Computed values

## RhAl (rhodium aluminide) [Pm-3m, cubic], W randomly substituted for Rh, Rh-site fraction 6%, overall site fraction 2.8/100
PBEsol results
mass density: 8.42 g/cm³
volume dilatation referred to a perfect lattice of as many sites (uncertain by no less than 0.5 percentage points): 1.1 %

## Rh (rhodium metal) [Fm-3m, cubic], W randomly substituted for Rh, concentration of 5.8 per 100 host sites
PBEsol results
mass density: 13.2 g/cm³
volume dilatation referred to a perfect lattice of as many sites (uncertain by no less than 0.5 percentage points): 0.9 %

## amorphous As2Se3, over 5 cells of 105 atoms
r²SCAN+rVV10 results
remark: a learned potential made the glass
density: 4.41 g/cm³

## solid Ho(O2CtBu)3, chain structure, space group P63/m, an ordered model of a disordered crystal
rev-vdW-DF2 results
remark: the volume may be wrong, to judge by measurements
mass density: 1.743 g/cm³
lattice constant a: 10.295 Å
lattice constant c: 9.723 Å
lowest Γ-point optical phonon wavenumber: 1 cm⁻¹

## calcium and molybdenum co-doped tetragonal-phase ZrO2 (P42/nmc), at 6.25% and 6.25% of cation sites, respectively, 0 GPa, Zr28Ca2Mo2O64 quasirandom supercell, single configuration
r²SCAN+rVV10 results
ρ: 5.886 g/cm³
effective phonon frequency of the polar modes: 241 cm⁻¹

## W (tungsten) [Im-3m, cubic], I randomly substituted for W, concentration of 6.0 per 100 host sites
PBEsol results
mass density: 18.9 g/cm³
volume dilatation referred to a perfect lattice of as many sites (uncertain by no less than 0.5 percentage points): 2.0 %

## solid Cr(C13H14)(CO)3 (C13H14 has SMILES C=CCC1C(C)=Cc2ccccc21), molecular crystal, space group P21/c, 4 formula units per primitive cell
rev-vdW-DF2 results
mass density: 1.469 g/cm³
length of the crystallographic unique axis: 10.170 Å

## NiSi (nickel monosilicide) [Pnma, orthorhombic], Mo randomly substituted for Ni, Ni-site fraction 24%, overall site fraction 12.0/100
PBEsol results
remark: a cell changed shape, which a film might not allow
mass density: 6.30 g/cm³
volume dilatation referred to a perfect lattice of as many sites (uncertain by no less than 0.5 percentage points): 6.6 %